Simulation summary

When MoTeSe on ZrS2 is calculated with r2SCAN+rVV10 with HSE06 band edges (remark: this method failed a lab check: barrier for holes), the hole barrier from the lower sheet into the upper is -1.14 eV. When In2Se3-up on MgPSe3 is calculated with r2SCAN+rVV10 with HSE06 band edges (remark: this method failed a lab check: barrier for holes), the hole barrier from the lower sheet into the upper is 0.271 eV. When a SrFI/ZrSe3 van der Waals heterostructure is calculated with r2SCAN+rVV10 with HSE06 band edges (remark: this method failed a lab check: barrier for holes), the hole barrier from the lower sheet into the upper is 1.42 eV. We ran r2SCAN+rVV10 with HSE06 band edges on MoSTe on SbI3 (remark: this method failed a lab check: barrier for holes) and found that its hole barrier from the lower sheet into the upper is -1.68 eV. When GaS on TeO2 is calculated with r2SCAN+rVV10 with HSE06 band edges (remark: this method failed a lab check: barrier for holes), the hole barrier from the lower sheet into the upper is 0.208 eV. When PtSTe on MoTe2 is calculated with r2SCAN+rVV10 with HSE06 band edges (remark: this method failed a lab check: barrier for holes), the hole barrier from the lower sheet into the upper is -0.0892 eV. When PtTe2 on PtSe2 is calculated with r2SCAN+rVV10 with HSE06 band edges (remark: this method failed a lab check: barrier for holes), the hole barrier from the lower sheet into the upper is -1.12 eV. We ran r2SCAN+rVV10 with HSE06 band edges on HfSe2 on MoSeS (remark: this method failed a lab check: barrier for holes) and found that its hole barrier from the lower sheet into the upper is -0.417 eV.